Calculated properties

HSE06 on r2SCAN geometries predicts that Te on P's site at the Ga core of the Lomer edge dislocation in GaP (F-43m) (Burgers vector 1/2⟨110⟩, line along ⟨110⟩, glide plane (001), core structure: 5/7 ring, one defect per 15.4 Å of line) (remark: the same calculation in r2SCAN missed its lab check in Si; includes the potential of a charged line, which depends on the cell; the crystal between the cell's cores is strongly sheared) has a defect–dislocation interaction energy at defect charge q = +1, with attraction counted as positive of 1.27 eV.
r2SCAN predicts that Ta on Si's site at the threading edge (a-type) dislocation in SiC (P63mc) (4H polytype, Burgers vector 1/3⟨11-20⟩, line along [0001], glide plane (1-100), lowest core structure found, one defect per 10.1 Å of line) (remark: this method missed its lab check in Si; may not be converged with the cell's size; a better reconstructed core would probably bind less) has a dislocation binding energy for a Fermi level 0.69 eV above the valence band maximum, positive if attractive of 3.10 eV and a dislocation binding energy for a Fermi level 1.38 eV above the valence band maximum, positive if attractive of 3.63 eV.
HSE06 on r2SCAN geometries predicts that Ta_i at the core of the undissociated screw dislocation in Si (Fd-3m, cubic) (Burgers vector 1/2⟨110⟩, line along ⟨110⟩, core structure: glide set, reconstructed with a double period, one defect per 15.4 Å of line) (remark: the same calculation in r2SCAN missed its lab check) has a dislocation binding energy for a Fermi level 0.22 eV above the valence band maximum, positive if attractive of 1.04 eV and a dislocation binding energy for a Fermi level 0.95 eV above the valence band maximum, positive if attractive of 1.57 eV.
dielectric-dependent r2SCAN hybrid on r2SCAN geometries gives N_As at the As core of the perfect 60° dislocation in GaAs (F-43m, cubic) (Burgers vector 1/2⟨110⟩, line along ⟨110⟩, glide plane (111), core structure: glide set, with a 5/7 ring and a single period, one defect per 16.0 Å of line) (remark: the same calculation in r2SCAN missed its lab check in Si) a defect–dislocation interaction energy at defect charge q = 0, with attraction counted as positive of 1.16 eV.
HSE06 on r2SCAN geometries gives N_P at the In core of the 30° Shockley partial dislocation in InP (F-43m, cubic) (Burgers vector 1/6⟨112⟩, line along ⟨110⟩, glide plane (111), core structure: glide set, with its core atoms paired along the line, one defect per 16.7 Å of line) (remark: the same calculation in r2SCAN missed its lab check in Si) a dislocation binding energy for a Fermi level 0.83 eV above the valence band maximum, positive if attractive of 0.39 eV and a dislocation binding energy for a Fermi level 1.33 eV above the valence band maximum, positive if attractive of 0.38 eV.
HSE06 on r2SCAN geometries gives S_Sb at the Ga core of the 30° Shockley partial dislocation in GaSb (F-43m, cubic) (Burgers vector 1/6⟨112⟩, line along ⟨110⟩, glide plane (111), core structure: glide set, with its core atoms paired along the line, one defect per 17.3 Å of line) (remark: the same calculation in r2SCAN missed its lab check in Si; includes the potential of a charged line, which depends on the cell; an electronic state is unsure) a defect–dislocation interaction energy at defect charge q = +1, with attraction counted as positive of 0.50 eV.
r2SCAN gives As_Se at the Se core of the 30° Shockley partial dislocation in ZnSe (F-43m, cubic) (b = 1/6⟨112⟩, ξ ∥ ⟨110⟩, slip plane (111), lowest-energy core configuration found, one defect every 16.0 Å along the line) (remark: this method missed its lab check in Si; includes the potential of a charged line, which depends on the cell) a binding energy to the dislocation (positive = attractive) for a mid-gap Fermi level, charge state +1 at the core and -1 in the bulk of 0.80 eV, a defect–dislocation interaction energy at defect charge q = +1, with attraction counted as positive of 2.43 eV and a defect–dislocation interaction energy at defect charge q = -1, with attraction counted as positive of -0.22 eV.
dielectric-dependent r2SCAN hybrid on r2SCAN geometries gives Cu interstitial at the B-core 30° Shockley partial dislocation in BP (F-43m, cubic) (Burgers vector 1/6⟨112⟩, line along ⟨110⟩, glide plane (111), core structure: glide set, with its core atoms paired along the line, one defect per 12.8 Å of line) (remark: the same calculation in r2SCAN missed its lab check in Si; includes the potential of a charged line, which depends on the cell) a defect–dislocation interaction energy at defect charge q = +1, with attraction counted as positive of 1.95 eV.
PBEsol predicts that interstitial C at the 1/2⟨110⟩ 60° dislocation in Pt (Fm-3m) (Burgers vector 1/2⟨110⟩, line along ⟨110⟩, glide plane (111), one defect per 8.3 Å of line) (remark: the same calculation in r2SCAN missed its lab check in other metals) has a defect–dislocation interaction energy, with attraction counted as positive of 1.15 eV.
HSE06 on r2SCAN geometries predicts that C on an interstitial site at the 90° Lomer dislocation in C (Fd-3m, cubic) (Burgers vector 1/2⟨110⟩, line along ⟨110⟩, glide plane (001), core structure: 5/7 ring, one defect per 10.1 Å of line) (remark: the same calculation in r2SCAN missed its lab check in Si; the crystal between the cell's cores is strongly sheared) has a dislocation binding energy for a Fermi level 0.03 eV above the valence band maximum, positive if attractive of 5.71 eV and a dislocation binding energy for a Fermi level 4.49 eV above the valence band maximum, positive if attractive of 8.03 eV.
r2SCAN gives Zn interstitial at the Al-core 30° Shockley partial dislocation in AlAs (F-43m, cubic) (Burgers vector 1/6⟨112⟩, line along ⟨110⟩, glide plane (111), core structure: glide set, with its core atoms paired along the line, one defect per 16.1 Å of line) (remark: this method missed its lab check in Si) a defect–dislocation interaction energy at defect charge q = 0, with attraction counted as positive of 0.94 eV.
HSE06 on r2SCAN geometries gives Na_Ga at the perfect basal screw dislocation in GaN (P6$_{3}$mc, hexagonal) (Burgers vector 1/3⟨11-20⟩, line along ⟨11-20⟩, core structure: shuffle set, in the middle of a six-membered ring, one defect per 12.7 Å of line) (remark: the same calculation in r2SCAN missed its lab check in Si) a defect–dislocation interaction energy at defect charge q = -2, with attraction counted as positive of 1.57 eV, a defect–dislocation interaction energy at defect charge q = 0, with attraction counted as positive of 2.17 eV and a defect–dislocation interaction energy at defect charge q = -1, with attraction counted as positive of 2.00 eV.
RPBE on PBEsol geometries gives tin replacing niobium at the pure screw (1/2)⟨111⟩ dislocation in Nb (Im-3m, cubic) (b = 1/2⟨111⟩, line direction ⟨111⟩, defect spacing of 8.5 Å along the line) (remark: the same calculation in r2SCAN missed its lab check in other metals; only the best place tried, as it's hardly bound or is repelled) a defect–dislocation interaction energy, with attraction counted as positive of -0.04 eV.
RPBE on PBEsol geometries predicts that Hf on W's site at the 1/2⟨111⟩ edge dislocation in W (Im-3m) (Burgers vector 1/2⟨111⟩, line along ⟨112⟩, glide plane (110), one defect per 7.7 Å of line) (remark: the same calculation in r2SCAN missed its lab check) has a defect–dislocation interaction energy, with attraction counted as positive of 1.04 eV.
r2SCAN gives Be on B's site at the perfect screw dislocation in BN (F-43m) (Burgers vector 1/2⟨110⟩, line along ⟨110⟩, lowest core structure found, one defect per 10.2 Å of line) (remark: this method missed its lab check in Si) a defect–dislocation interaction energy at defect charge q = -1, with attraction counted as positive of 0.71 eV.
HSE06 on r2SCAN geometries predicts that titanium on the germanium site at the undissociated screw dislocation in Ge (Fd-3m, cubic) (Burgers vector 1/2⟨110⟩, line along ⟨110⟩, core structure: glide set, reconstructed with a double period, one defect per 16.1 Å of line) (remark: the same calculation in r2SCAN missed its lab check in Si; the clean core has a lower form, which was corrected for; an electronic state is unsure) has a defect–dislocation binding energy (>0 attractive), Fermi level 48% up the band gap, core charge -1, bulk charge 0 of 1.39 eV, a defect–dislocation interaction energy at defect charge q = 0, with attraction counted as positive of 1.16 eV and a defect–dislocation interaction energy at defect charge q = -1, with attraction counted as positive of 1.39 eV.
r2SCAN on PBEsol geometries gives zirconium replacing tantalum at the pure screw (1/2)⟨111⟩ dislocation in Ta (Im-3m, cubic) (b = 1/2⟨111⟩, line direction ⟨111⟩, defect spacing of 8.5 Å along the line) (remark: this method missed its lab check) a defect–dislocation interaction energy, with attraction counted as positive of 0.23 eV.
r2SCAN gives substitutional N on the O site at a pure-edge threading dislocation (b = a) in ZnO (P6$_{3}$mc, hexagonal) (Burgers vector 1/3⟨11-20⟩, line along [0001], glide plane (1-100), core structure: 8 ring, one defect per 10.4 Å of line) (remark: this method missed its lab check in Si) a dislocation binding energy for a Fermi level 0.18 eV above the valence band maximum, positive if attractive of 0.45 eV and a dislocation binding energy for a Fermi level 1.19 eV above the valence band maximum, positive if attractive of 0.71 eV.
PBEsol gives an interstitial molybdenum atom at a ⟨100⟩-type edge dislocation in Mo (Im-3m, cubic) (b = ⟨100⟩, line direction ⟨011⟩, slip plane (011), defect spacing of 8.9 Å along the line) (remark: the same calculation in r2SCAN missed its lab check in other metals; may not be converged with the cell's size) a defect–dislocation interaction energy, with attraction counted as positive of 8.20 eV.
r2SCAN gives Cd_Al at the Sb core of the 90° Shockley partial dislocation in AlSb (F-43m, cubic) (Burgers vector 1/6⟨112⟩, line along ⟨110⟩, glide plane (111), core structure: glide set, with the double-period reconstruction, one defect per 17.5 Å of line) (remark: this method missed its lab check in Si; includes the potential of a charged line, which depends on the cell) a dislocation binding energy for a Fermi level 0.31 eV above the valence band maximum, positive if attractive of 0.63 eV and a dislocation binding energy for a Fermi level 0.77 eV above the valence band maximum, positive if attractive of 0.63 eV.